Calculated properties

r2SCAN+U predicts that InTi₂F₈ [Immm] has an electrons per atom (filled shells, In 5s) of 1.9, a band centre from the Fermi level (filled shells, In 5s) of -2.59 eV, an electrons per atom (filled shells, In 5p) of 0.3, a band centre from the Fermi level (filled shells, In 5p) of -6.56 eV, an electrons per atom (filled shells, Ti 3d) of 1.9 and a band centre from the Fermi level (filled shells, Ti 3d) of -5.61 eV.
r2SCAN+U gives K2Fe(CO3)(PO4) [P21/m] an electrons per atom (filled shells, P 3p) of 1.1, a band centre from the valence band top (filled shells, P 3p) of -5.31 eV, an electrons per atom (filled shells, O 2p) of 5.0 and a band centre from the valence band top (filled shells, O 2p) of -3.08 eV.
DFT (r2SCAN) predicts that HoPaN₂Se [I4mm] has an electrons per atom (filled shells, N 2p) of 3.8, a band centre from the valence band top (filled shells, N 2p) of -2.29 eV, an electrons per atom (filled shells, Se 4p) of 4.7 and a band centre from the valence band top (filled shells, Se 4p) of -1.71 eV.
DFT (r2SCAN) gives LaNbRuGe₂ [I-4m2] an electrons per atom (filled shells, Ru 4d) of 7.3, a band centre from the Fermi level (filled shells, Ru 4d) of -2.48 eV, an electrons per atom (filled shells, Ge 4s) of 1.3, a band centre from the Fermi level (filled shells, Ge 4s) of -9.31 eV, an electrons per atom (filled shells, Ge 4p) of 2.8 and a band centre from the Fermi level (filled shells, Ge 4p) of -3.29 eV.
DFT (r2SCAN) gives Ba₅V₃O₁₂Cl apatite an electrons per atom (filled shells, Ba 5p) of 5.9, a band centre from the valence band top (filled shells, Ba 5p) of -9.92 eV, an electrons per atom (filled shells, V 3d) of 3.0, a band centre from the valence band top (filled shells, V 3d) of -2.52 eV, an electrons per atom (filled shells, O 2p) of 5.0 and a band centre from the valence band top (filled shells, O 2p) of -1.48 eV.
DFT (r2SCAN) gives ZrCu₄Ga [F-43m] an electrons per atom (filled shells, Zr 4d) of 3.2, a band centre from the Fermi level (filled shells, Zr 4d) of -3.18 eV, an electrons per atom (filled shells, Cu 3d) of 9.7, a band centre from the Fermi level (filled shells, Cu 3d) of -3.94 eV, an electrons per atom (filled shells, Ga 4s) of 1.2 and a band centre from the Fermi level (filled shells, Ga 4s) of -7.51 eV.
DFT (r2SCAN) gives Nb₅In [Cmmm] an electrons per atom (filled shells, Nb 4d) of 4.2, a band centre from the Fermi level (filled shells, Nb 4d) of -1.78 eV, an electrons per atom (filled shells, In 5s) of 1.0, a band centre from the Fermi level (filled shells, In 5s) of -6.45 eV, an electrons per atom (filled shells, In 5p) of 2.3 and a band centre from the Fermi level (filled shells, In 5p) of -2.60 eV.
DFT (r2SCAN) gives YScPd₄Sn₂ [R-3m] an electrons per atom (filled shells, Y 4d) of 2.0, a band centre from the Fermi level (filled shells, Y 4d) of -2.79 eV, an electrons per atom (filled shells, Sc 3d) of 1.7, a band centre from the Fermi level (filled shells, Sc 3d) of -2.65 eV, an electrons per atom (filled shells, Pd 4d) of 9.3 and a band centre from the Fermi level (filled shells, Pd 4d) of -3.36 eV.
DFT (r2SCAN) gives Y₃In [P6₃/mmc] an electrons per atom (filled shells, Y 4d) of 2.0, a band centre from the Fermi level (filled shells, Y 4d) of -1.19 eV, an electrons per atom (filled shells, In 5s) of 1.2, a band centre from the Fermi level (filled shells, In 5s) of -5.67 eV, an electrons per atom (filled shells, In 5p) of 2.6 and a band centre from the Fermi level (filled shells, In 5p) of -1.67 eV.
DFT (r2SCAN) gives Mo₂CoB₂ [Immm] an electrons per atom (filled shells, Mo 4d) of 5.1, a band centre from the Fermi level (filled shells, Mo 4d) of -3.49 eV, an electrons per atom (filled shells, Co 3d) of 7.8, a band centre from the Fermi level (filled shells, Co 3d) of -2.35 eV, an electrons per atom (filled shells, B 2p) of 2.5 and a band centre from the Fermi level (filled shells, B 2p) of -4.72 eV.
r2SCAN+rVV10 predicts that ZnIn₂Se₂S₂ [C2] has an electrons per atom (filled shells, Zn 3d) of 10, a band centre from the valence band top (filled shells, Zn 3d) of -6.27 eV, an electrons per atom (filled shells, In 5s) of 1.0, a band centre from the valence band top (filled shells, In 5s) of -6.12 eV, an electrons per atom (filled shells, In 5p) of 1.6 and an electrons per atom (filled shells, Se 4p) of 4.6.
DFT (r2SCAN) gives SrAcB₁₂ [Fm-3m] an electrons per atom (filled shells, Ac 6d) of 1.7, a band centre from the Fermi level (filled shells, Ac 6d) of -5.32 eV, an electrons per atom (filled shells, Ac 5f) of 0.5, a band centre from the Fermi level (filled shells, Ac 5f) of -4.78 eV, an electrons per atom (filled shells, B 2p) of 2.5 and a band centre from the Fermi level (filled shells, B 2p) of -5.57 eV.
DFT (r2SCAN) predicts that Ca₂Ni₂Ge [Fdd2] has an electrons per atom (filled shells, Ni 3d) of 9.1, a band centre from the Fermi level (filled shells, Ni 3d) of -1.81 eV, an electrons per atom (filled shells, Ge 4s) of 1.6, a band centre from the Fermi level (filled shells, Ge 4s) of -9.19 eV, an electrons per atom (filled shells, Ge 4p) of 3.7 and a band centre from the Fermi level (filled shells, Ge 4p) of -3.22 eV.
DFT (r2SCAN) predicts that La₄RuZn [C2/c] has an electrons per atom (filled shells, La 5d) of 2.3, a band centre from the Fermi level (filled shells, La 5d) of -1.44 eV, an electrons per atom (filled shells, La 4f) of 0.2, a band centre from the Fermi level (filled shells, La 4f) of -1.55 eV, an electrons per atom (filled shells, Ru 4d) of 7.3 and a band centre from the Fermi level (filled shells, Ru 4d) of -2.36 eV.
r2SCAN+rVV10 gives PtRhTe₃ [R-3m] an electrons per atom (filled shells, Te 5p) of 4.0 and a band centre from the Fermi level (filled shells, Te 5p) of -3.37 eV.
DFT (r2SCAN) predicts that FrH5I2O6F4 [P21/c] has an electrons per atom (filled shells, F 2p) of 5.6 and a band centre from the valence band top (filled shells, F 2p) of -3.02 eV.